{"compound": "PuAgCsSe3", "space_group": "Cmcm", "method": "r²SCAN+rVV10", "sizes of spin moments (with spin-orbit coupling, Pu) [μB]": 4.07}
{"compound": "BiLaS3", "space_group": "P21/m", "method": "r²SCAN+rVV10 shifted to the HSE06 gap", "refractive index at 589 nm (at 6° from a)": 3.37, "refractive index at 589 nm (nearly perpendicular to the ab plane)": 3.49, "refractive index at 589 nm (along b)": 3.52}
{"compound": "RhAgAsO6", "space_group": "P-31c", "method": "r2SCAN", "plasma frequency [eV]": 1.30, "rms Fermi velocity [×10⁵ m/s]": 1.33, "resistivity times mean free path [×10⁻¹⁶ Ω m²]": 42.9, "lowest plasma frequency [eV]": 1.27, "highest plasma frequency [eV]": 1.36, "resistivity times mean free path along best axis [×10⁻¹⁶ Ω m²]": 41.4}
{"compound": "Th2TlRb3S6", "space_group": "C2/m", "method": "r²SCAN+rVV10", "mean Bader basin volume (Rb) [Å³]": 28.6, "mean Bader basin volume (Tl) [Å³]": 31.3, "mean Bader basin volume (Th) [Å³]": 21.6, "mean Bader basin volume (S) [Å³]": 34.2}
{"compound": "MoTl2I2Cl4", "space_group": "C2/m", "method": "r²SCAN+U+rVV10", "nearest neighbours (Mo–Cl) [Å]": 2.38, "nearest neighbours (Mo–I) [Å]": 2.80, "nearest neighbours (Tl–Cl) [Å]": 3.37}
{"compound": "CdNa3SbSe4", "space_group": "P21/c", "method": "r²SCAN+rVV10", "hole mass (at 11° from c) [m_e]": 0.90, "hole mass (at 11° from the normal to the bc plane) [m_e]": 2.3, "hole mass (along b) [m_e]": 5.0}
{"compound": "LaRh3C", "space_group": "Pm-3m", "method": "r2SCAN", "colour CIELAB (L*)": 77, "colour CIELAB (a*)": -6, "colour CIELAB (b*)": 11, "colour CIELAB (C*)": 12}
{"compound": "NpIn3Br7", "space_group": "Cm", "system": "237Np Mössbauer spectroscopy", "method": "r2SCAN", "isomer shift against NpAl2 (Np) [mm/s]": 4}